CeAgSi2 in Cmcm was studied in PBEsol+SOC, where its net magnetic moment μ equals 0.07 μB per atom. Within r2SCAN, the (100) facet of LaRuFeP2 in I-4m2 (3.9 Å slab) is found to have a net magnetic moment μ of 0.46 μB per atom. Within r2SCAN, Cs2KMoBr4Cl2 in I4/mmm is found to have a net magnetic moment μ of 0.30 μB per atom. The (010) facet of Cu2V2O7 in Fdd2 (5.1 Å slab) was studied in HSE06 (remark: not the ground state), where its net magnetic moment μ equals 0.18 μB per atom. Within r2SCAN+rVV10+SOC, FeWO4Cl in P4/nmm (remark: not the ground state) is found to have a net magnetic moment μ of 0.71 μB per atom. The (0001) facet of Fe2Ni7 in P-31m (12.0 Å slab) was studied in r2SCAN, where its net magnetic moment μ equals 1.24 μB per atom. Within LDA, MnNi2 in I41/amd is found to have a net magnetic moment μ of 1.34 μB per atom. Within HSE06, the (100) surface of Fe10Si in C2/m (9.9 Å film) is found to have a net magnetic moment μ of 2.62 μB per atom. Within PBEsol, a (0001) slab of Mn2Ga2Sn (thickness: approx. 15 Å, indexing: ordered cell) is found to have a net magnetic moment μ of 0.98 μB per atom. Within HSE06, a (110) slab of Ir4Co5 (roughly 11 Å in thickness, a {100} face of the cubic parent, outermost cobalt substituted with ruthenium) is found to have a net magnetic moment μ of 1.00 μB per atom. Within LDA, the (110) facet of NiAlS2 in I-42d (3.7 Å slab) is found to have a net magnetic moment μ of 0.25 μB per atom. Within PBEsol, the (100) surface of GdCo2B2C in I4/mmm (3.5 Å film) is found to have a net magnetic moment μ of 1.13 μB per atom. A (010) slab of YPtAg (thickness ≈ 14 Å, indices referred to the ordered cell, Nd substituted for the outermost Y) was studied in r2SCAN (remark: doubtful: the cell isn't fully relaxed), where its net magnetic moment μ equals 0.40 μB per atom. RuCo2PtSi2 in P4mm was studied in r2SCAN, where its net magnetic moment μ equals 0.33 μB per atom. A 2D sheet of TaV3Te8 in R-3m (1-layer-thick film) was studied in LDA, where its net magnetic moment μ equals 0.28 μB per atom. The (001) surface of Na3HoCl6 in P21/c (10.1 Å film) was studied in PBEsol, where its net magnetic moment μ equals 0.40 μB per atom. The (110) facet of RuNbO4 in I41md (9.6 Å slab) was studied in HISS, where its net magnetic moment μ equals 0.17 μB per atom. Within r2SCAN, the (001) facet of orthorhombic perovskite NaFeF3 (8.1 Å slab) is found to have a net magnetic moment μ of 0.80 μB per atom. Within r2SCAN, Gd2O2Te in I4/mmm is found to have a net magnetic moment μ of 2.80 μB per atom. Within vdW-DF2, the (100) facet of CdNiF4 in Cmmm (10.4 Å slab) is found to have a net magnetic moment μ of 0.33 μB per atom. A (001) slab of CeSbTe (approx. thickness 9 Å, S instead of the outermost Te) was studied in HSE06, where its net magnetic moment μ equals 0.33 μB per atom. The (001) facet of NiV2O6 in C2/c (5.3 Å slab) was studied in PBEsol, where its net magnetic moment μ equals 0.22 μB per atom. Within LDA, the (110) facet of RuCoNi in I4mm (10.8 Å slab) (remark: doubtful) is found to have a net magnetic moment μ of 0.57 μB per atom. Within LDA+U, a 2D sheet of CoBr2 in P-3m1 (2 layers thick) is found to have a net magnetic moment μ of 1.00 μB per atom. Within GAM, the (010) facet of Fe2C in Pbcm (9.7 Å slab) is found to have a net magnetic moment μ of 1.34 μB per atom. Within PBEsol, the (10-10) facet of Fe5Si in P-3m1 (13.6 Å slab) is found to have a net magnetic moment μ of 1.69 μB per atom. Within vdW-DF-cx+SOC, the (100) facet of CaCo2Sn2 in I4/mmm (4.2 Å slab) is found to have a net magnetic moment μ of 0.38 μB per atom. The (11-20) surface of MnFe3Ni in R3m (6.1 Å film) was studied in LDA (remark: doubtful), where its net magnetic moment μ equals 1.46 μB per atom. Ti3RhCo4Ir4 in P2/m was studied in LDA, where its net magnetic moment μ equals 0.08 μB per atom. Within HSE06, the (100) facet of FeIr2Rh in I4/mmm (5.7 Å slab) is found to have a net magnetic moment μ of 1.18 μB per atom. Within HSE06, Fe3Ni4Ga in Fmmm (remark: doubtful: the cells may be in different spin or electronic states, so their differences needn't come from the stated change) is found to have a net magnetic moment μ of 1.43 μB per atom. The (100) facet of GdCoSi3 in I4mm (4.0 Å slab) was studied in PBEsol, where its net magnetic moment μ equals 1.42 μB per atom.